Zr₃Ag [Pm3̄n] | DFT (LDA) | density of electronic states g(E) within roughly 0.4 eV on either side of the Fermi level: 1.171 states/eV per atom
HfTiNiSi₂(100) slab [I4̄m2], 5.7 Å thick layer | DFT-HSE06 | calculated VBM–CBM gap: 0.00 eV
Ti5MoSi4 [P4/m] | PET-OMat-S (machine-learned potential) | elastic constant C44: 119.0 GPa | largest normal-mode wavenumber at the simulation cell's Brillouin-zone center: 465.4 cm^-1 | ν_VRH: 0.218 | longitudinal wave velocity of the polycrystalline aggregate: 7.795 km s⁻¹ | polycrystalline transverse sound velocity: 4.680 km s⁻¹ | θD^el: 623.8 K
Nb₅V [C2/m] | DFT-HSE06 | density of electronic states g(E) within roughly 0.4 eV on either side of the Fermi level: 1.106 states/eV per atom
AlVO4 [Cmcm] | r2SCAN-L | calculated VBM–CBM gap: 3.19 eV
Ti2CrCN2 [I4mm] | optB86b-vdW (remark: not the ground state) | density of electronic states g(E) within roughly 0.4 eV on either side of the Fermi level: 0.374 states/eV per atom | DOS spin polarization near EF: 7.76 % | largest local magnetic moment (spin contribution): 2.281 μB
BaSr2FeO5 [Immm], (010) surface, 11.7 Å film | DFT-PBEsol | density of electronic states g(E) within roughly 0.2 eV on either side of the Fermi level: 0.172 states/eV per atom | DOS spin polarization near EF: -52.44 % | largest local magnetic moment (spin contribution): 3.413 μB
AuO [I4₁/a], substitutional nitrogen on the oxygen site, 1 of 16 replaced | r2SCAN+D3(BJ)-ATM (remark: doubtful: it includes the strain energy of another functional's geometry) | ΔE_sub: 2.40 eV
Cu₆Zn [R3̄], substitutional cadmium on the zinc site, 1 of 4 replaced | DFT-HSE06 | ΔE_sub: 0.52 eV
Zr₄PdPt₃Ge₄ [Pm] | WC (remark: doubtful: it includes the strain energy of another functional's geometry) | formation energy per atom: -1.02 eV atom⁻¹
Rb3IrO4 [I4/mmm] | SevenNet-0 (machine-learned potential) | bulk modulus B0: 29 GPa
PbSnSSe [P2/m], substitutional indium on the lead site (next to 4 S and 2 Se), 1 of 8 replaced | optB88-vdW | calculated ε(lowest unoccupied) − ε(highest occupied): 0.000 eV